Task: estimate the rev-vdW-DF2 result for the band of the rock of CH3 bonded to N (mixed with the antisymmetric N-C stretch of CH3 bonded to N; the 3rd highest in wavenumber of 4 such; 5 modes per cell) at the reacting site after the step Hf(NMe2)4 → Hf(NMe2)3* + NMe2* on bare Ir(111) (1.0 nm² cell) (remark: such values missed their lab check in r2SCAN+rVV10; the product may have lower forms).
Answer: intensity-weighted harmonic frequency ΣI_iω_i/ΣI_i 1107 cm⁻¹

Q: What does r2SCAN meta-GGA give for an Os interstitial in MoSi2 (I4/mmm) (remark: not checked against measurements; may not be converged with the cell's size)?
A: The dissolution energy of Os, referenced to bulk Os is 6.50 eV.

Task: estimate the r2SCAN meta-GGA result for Zn on Al's site next to Zr on Al's site in alpha-Al2O3 (R-3c) (in its lowest form at each charge) (remark: its two charges lie on unlike sites or axes; not checked against measurements).
Answer: acceptor level (-1/0) above Ev 5.87 eV, pressure derivative of the (0/-1) level position above the valence-band maximum 12 meV/GPa and pressure coefficient of EC − ε(0/-1) 38 meV/GPa

Q: What does B2GP-PLYP-D3(BJ)//ωB97X-D3(BJ) give for the gas-phase dissociation Sb(tBu)Cl2 → SbCl2 + tBu (remark: not checked against measurements)?
A: The bond dissociation energy D_0 is 2.27 eV.

Q: What does HISS give for an O vacancy with added H near the interface of Al2O3 on In-terminated InP(001) (0.1 Å into the amorphous Al2O3 from interface 1, the upper cation-terminated (001) face of InP against Al2O3) (remark: one site in one model; one charge is only metastable; includes a wider rearrangement of the stack; the same calculation in HSE06 missed its lab check)?
A: The Et − Ev (0/-1), InP is 1.96 eV.

Task: estimate the ωB97X-D3(BJ) result for the transition state of the gas-phase silylation Co(acac)2 + SiH2Cl2 → Co(SiHCl2)(acac) + Hacac (quartet path; Hacac: acetylacetone (enol), acac: acetylacetonate).
Answer: r(Co–O) for the bond being broken 1.96 Å, order of the breaking cobalt-oxygen bond from Mayer analysis 0.62, r(H–Si) for the bond being broken 1.84 Å, order of the breaking hydrogen-silicon bond from Mayer analysis 0.39, length of the developing cobalt–silicon bond 2.54 Å and Co–Si Mayer bond order (forming bond) 0.52

Task: estimate the r2SCAN+rVV10 result for GaN(10-10) with 6.1 × 10¹⁴ HF cm⁻² adsorbed, terminated by one F on each top Ga and one H on each top N (A = 0.99 nm² per surface cell) (remark: a rebuilt layer, which a real surface needn't reach).
Answer: q_F from Bader charge analysis, averaged over added F with 2 Ga in the first coordination shell -0.77 e and d_F-Ga (avg.), added F bound to 2 Ga 1.953 Å

Q: What does r2SCAN ΔSCF on r2SCAN+rVV10 geometries give for a C atom (bonded to 3 H and C; one of 4 alike) of intact adsorbed Zr(NEtMe)4 on dried a-SiO2 slab with a free OH coverage of 1.4 nm⁻² and strained Si exposed at the surface (coverage = 0.69/nm2) (remark: its lab check passed, but had no case like this; one small patch, and a learned potential made the glass; the surface is metastable, as it has a lower form; at best metastable, as a reacted form is lower)?
A: The C 1s binding energy (referenced to the vacuum level of the adsorbate-free surface, calibrated to one measured line) is 290.16 eV.

Q: What does harmonic transition-state theory on RPBE//rev-vdW-DF2 give for NH2* → NH* + H* on Ru(10-15) precovered with 8.9 × 10¹⁴ NH cm⁻² (lateral cell area: 1.35 nm²)?
A: The log10 of the forward rate coefficient in s⁻¹ at 200 °C is -3.5, the log10 of the forward rate coefficient in s⁻¹ at 300 °C is -0.4 and the log10 of the forward rate coefficient in s⁻¹ at 400 °C is 1.8.

Task: estimate the optB86b-vdW on r2SCAN geometries result for a Cr interstitial in ZrN (Fm-3m) (remark: not checked against measurements).
Answer: dissolution energy of Cr, referenced to bulk Cr 7.35 eV

Q: What does optB88-vdW//rev-vdW-DF2 give for CH3CH(CH3)NCHCHNC(CH3)CH3* → CH3CH(CH3)NCHCHNC(CH2)CH3* + H* on the Ni/Si-terminated NiSi(010) surface (lattice parameters b < a < c) (remark: not checked against measurements)?
A: The surface reaction energy ΔE, each adsorbate in its own cell is -0.29 eV.

Q: What does r2SCAN with HSE06 band edges give for Na on Si's site in Si2ON2 (Cmc21) (in the growth that favours it most, with chemical potentials relative to the elements of -1.18 eV for Na and -1.6 eV for Si) (remark: not converged with the cell's size; not checked against measurements)?
A: The formation energy at the VBM for charge state -1 is 11.21 eV.

Q: What does transition-state theory on rev-vdW-DF2//r2SCAN+rVV10 give for the reaction Cr(CO)6 → Cr(CO)5* + CO (neutral ligand's displacement) on NH2/NH-terminated β-Si3N4(0001) (6.0 NH2 nm⁻², 6.0 NH nm⁻²) (lateral cell area of 1.50 nm²) (remark: not checked against measurements)?
A: The log10 of the surface reaction rate constant in s⁻¹, starting from the adsorbed state, at 300 °C is -0.6 and the log10 of the surface reaction rate constant in s⁻¹, starting from the adsorbed state, at 400 °C is 1.4.

Q: What does r2SCAN on HSE06 geometries give for Nb incorporated on the Ga sublattice in zinc-blende GaP (charge +1, spin 1/2, about D2d symmetry, nucleus: Nb with 4 P at 2.42 Å, part of the defect and with the most spin) (remark: not checked against measurements)?
A: The nuclear quadrupole coupling constant for niobium-93 is -39.4 MHz.

Q: What does RPBE on r2SCAN geometries give for Y diffusion by exchange with a vacancy in Zr (P63/mmc) (substituting for Zr, as a complex with a vacant Zr site) (remark: the same calculation in r2SCAN missed its lab check on differences between solutes)?
A: The activation energy for diffusion including vacancy formation, thermal equilibrium vacancies is 2.59 eV and the extrinsic diffusion activation energy (fixed vacancy concentration) is 0.54 eV.

Q: What does DD-RSH-CAM give for Pt incorporated on the W sublattice in WO3 (P21/c) (remark: a charge may not be stable)?
A: The zero-phonon line energy E_ZPL for capture of an electron by the defect with charge 0 is 1.99 eV, the Franck–Condon shift for electron capture at charge 0 is 1.51 eV, the ⟨ħω⟩ (e⁻ capture, initial q = 0) is 51 meV, the lower bound on the electron–phonon coupling strength (Huang–Rhys S) for electron capture at defect charge 0 is 29.6 and the classical barrier for nonradiative electron capture in the 0 charge state is 0.04 eV.

Q: What does PBE0-D3(BJ)/SMD//B3LYP-D4 give for neutral aqueous hydrolysis of SiH2(GeH3)–GeH3 (a cluster mimicking SiGe) at the Si–Ge bond (adduct-free direct route in pure H₂O, 4 explicit waters in addition to the reactants) (remark: this method missed its lab check)?
A: The complexation free energy at 25 °C (reactant complex minus separated reactants) is 21.3 kJ mol⁻¹, the ΔG‡(TS1) from separated reactants for Si–O formation, Si–Ge cleavage and H transfer at 25 °C is 123.9 kJ mol⁻¹, the ΔG(separated reactants → intermediate) at 25 °C, with the bond cleaved and a new substituent on the central atom is 94.5 kJ mol⁻¹, the ΔG‡ of TS2 (2 H transfers) measured from the separated reactants at 25 °C is 98.8 kJ mol⁻¹ and the product-complex free energy at 25 °C, referenced to the free reactants is -14.0 kJ mol⁻¹.

Q: What does harmonic transition-state theory on r2SCAN+rVV10//rev-vdW-DF2 give for the reaction Hf(CH3O)(MeCp)2(CH3)* → Hf(cyclo[C(CH2)CHCHCHCH])(CH3O)(MeCp)(CH3)* + H* on Hf/N-terminated HfN(100) (remark: the same calculation in rev-vdW-DF2 missed its lab check on barriers)?
A: The log10 of the forward rate coefficient in s⁻¹ at 200 °C is 2.0, the log10 of the forward rate coefficient in s⁻¹ at 300 °C is 3.7, the log10 of the forward rate coefficient in s⁻¹ at 400 °C is 4.9 and the log10 γ at 300 °C, γ = reaction probability per gas-surface collision is 0.0.

Q: What does HSE06 on r2SCAN geometries give for an O atom (bonded to 3 Ga; 3.53 Å from the defect) at an O vacancy (charge 0; the missing O was bonded to 3 Ga; nearest metals Ga at 1.2 Å, Ga at 1.7 Å, Ga at 2.6 Å, Ga at 3.1 Å and Ga at 3.1 Å) in amorphous Ga-Zn-O with Ga:Zn = 5:1 (remark: such values missed their lab check; a learned potential made the glass; includes a lasting rearrangement of the glass)?
A: The ¹⁷O NMR quadrupolar coupling parameter C_Q is 5.60 MHz.

Q: What does LAK on r2SCAN geometries give for an O atom (bonded to 1 In and 2 Ga; to 2 In and 2 Ga without the defect; 2.50 Å from the defect) at an O vacancy holding one H (charge -1; as H on metal; the missing O was bonded to 2 In and 1 Ga; nearest metals Ga at 1.5 Å, In at 2.0 Å, In at 2.6 Å, In at 3.2 Å and Ga at 3.2 Å) in amorphous In-Ga-O with In:Ga = 2:1 (remark: such values missed their lab check; a learned potential made the glass; it may ionize in a larger cell; metals trap two of the electrons, and in HSE06 such forms are almost never as stable as charge +1; the sign means little, as η is near 1)?
A: The ¹⁷O NMR quadrupolar coupling parameter C_Q is 3.72 MHz.

Task: estimate the ωB97X-D3(BJ) result for the transition state of the gas-phase ligand exchange Pt(CH3)2(cod) + SiH2Cl2 → PtH(CH3)(cod) + SiHCl2CH3 (singlet path, step 1 of 2; cod: 1,5-cyclooctadiene).
Answer: modulus of the imaginary frequency ω‡ 93 cm⁻¹, internuclear distance R(Pt–Si) of the additional bond between the two reactant fragments 2.61 Å, MBO of the extra Pt–Si bond between the two reactants 0.36 and Hirshfeld partial charge summed over the first reactant's atoms 0.13 e

Task: estimate the r2SCAN meta-GGA result for Ga on Zn's site next to N on O's site in wurtzite ZnO (P63mc) (in its lowest form at each charge) (remark: not checked against measurements).
Answer: relaxation volume of the defect with charge 0 -0.3 Å^3, strain derivative of the formation energy in charge state 0 under tensile biaxial strain in the (001) plane 5 meV/%, dE_f/dε for uniaxial stress ∥ [100] (ε > 0 in tension, q = 0, min. over orientations) 1 meV/% and strain derivative of the defect formation energy for uniaxial stress along [100] (tensile strain positive), charge state 0, maximum over defect orientations 2 meV/%

Q: What does binary-encounter-Bethe (BEB) theory on G0W0 levels//ωB97X-D3(BJ) give for gaseous WF2Cl2 (name: dichlorodifluorotungsten) (remark: not checked against measurements)?
A: The Maxwellian electron-impact ionization rate coefficient at Te = 2 eV is 3e-16 m³/s, the Maxwellian electron-impact ionization rate coefficient at Te = 3 eV is 2.4e-15 m³/s, the Maxwellian electron-impact ionization rate coefficient at Te = 5 eV is 1.6e-14 m³/s and the Maxwellian electron-impact ionization rate coefficient at Te = 10 eV is 8.8e-14 m³/s.

Task: estimate the optB86b-vdW result for a stack of MoS2, MoS2 and WS2 (bottom to top) in AbA CaC AbA stacking (sites lettered from the bottom, anions in capitals, strained to a common lattice) (remark: not checked against measurements; this method probably binds layers somewhat too strongly).
Answer: interlayer binding energy per interface 25.12 meV Å⁻²

Task: estimate the rev-vdW-DF2 result for H absorbed interstitially beneath the Si/Ti mixed-terminated (131) surface of C54-type TiSi2 (axes a < b < c, the most weakly bound atom of an adsorbed layer of 9.5 H atoms/nm² (7 per cell), with the others left on the surface, most stable site 2.15 to 4.3 Å deep).
Answer: H local vibrational mode (LVM) frequency, lowest of three, host frozen 614 cm⁻¹, frequency ν of the second stiffest of the three localized H modes with the host held fixed 1059 cm⁻¹ and vibrational wavenumber of H in the frozen host (highest of its three modes) 1429 cm⁻¹

Q: What does DD-PBE0 on HSE06 geometries give for Mg on Zr's site next to Y on Zr's site in monoclinic ZrO2 (P21/c) (charge 0, spin 1/2, about C1 symmetry, nucleus: Mg with 6 O at 1.98 to 2.30 Å, part of the defect, 2.3 Å from the atom with the most spin) (remark: the isotropic part lacks core polarization)?
A: The ²⁵Mg isotropic hyperfine coupling constant is 0.47 MHz and the anisotropic ²⁵Mg hyperfine coupling constant b (A∥ = a + 2b) is -0.28 MHz.

Task: estimate the r2SCAN meta-GGA result for La on Hf's site next to interstitial H in HfO2 (Pca21) (charge -2, C1 symmetry, local vibrational mode: the 2nd highest of 3).
Answer: mode kinetic energy fraction on the defect H 0.95 and squared amplitude of the normalised mass-weighted eigenvector on one O atom at a distance of 2.27 Å from the defect H 0.03

Q: What does rev-vdW-DF2 give for the reaction Rh(MeCp)(chd)* → Rh(cyclo[CH2CHCHCHCHCH])(MeCp)* + H* on Rh(211) precovered with 11.2 H per nm² (1.78 nm² cell, chd: 1,3-cyclohexadiene) (remark: this method missed its lab check on clean surfaces' barriers; the barrier may be too low, as DFT didn't follow the whole path; DFT didn't follow the whole path)?
A: The TS energy vs. gas-phase reactant is -2.15 eV.

Q: What does r2SCAN meta-GGA give for Al-substituting Ta at the [001] symmetric tilt Σ5 (310) grain boundary in CsCl-type RhAl (solute on the roomiest Al site, 0.84 nm² of boundary per solute atom) (remark: not checked against measurements)?
A: The energy of the segregated solute minus that of the solute on a substitutional site in bulk RhAl is -1.06 eV.

Q: What does r2SCAN meta-GGA give for W diffusion by exchange with a vacancy in ZrSi2 (Cmcm) (on Zr's site, paired with a Zr vacancy, axes c < a < b, rich limits from the pure elements or spontaneous vacancy formation, competing phases ignored) (remark: this method missed its lab check; an upper bound; diffusion in real samples may be far faster)?
A: The activation energy of diffusion with equilibrium vacancies, Zr-rich is 7.47 eV and the activation energy of diffusion with equilibrium vacancies, Si-rich is 5.88 eV.

Q: What does harmonic transition-state theory on optB88-vdW//rev-vdW-DF2 give for the reaction HCl* → Cl* + H* on Si-terminated Mo3Si(110) precovered with 8.9 C per nm² (1.35 nm² cell) (remark: the same calculation in rev-vdW-DF2 missed its lab check on clean surfaces' barriers; the surface itself rearranges; may include a further rebuilding of the surface)?
A: The log10 of the forward rate coefficient in s⁻¹ at 200 °C is 10.5, the log10 of the forward rate coefficient in s⁻¹ at 300 °C is 10.8, the log10 of the forward rate coefficient in s⁻¹ at 400 °C is 11.0 and the log10 of the reverse rate coefficient in s⁻¹ per surface site at 300 °C, for unit coverages of the reacting species is -3.7.

Q: What does r2SCAN on HSE06 geometries give for Au incorporated on the Si sublattice in 3C-SiC (F-43m) (3C polytype, charge 0, spin 3/2, about Td symmetry, nucleus: C with 4 Si at 1.88 to 1.89 Å, 4.78 Å from the atom with the most spin, mean of 12 alike)?
A: The Voronoi spin population of the atom is 0.037 electrons.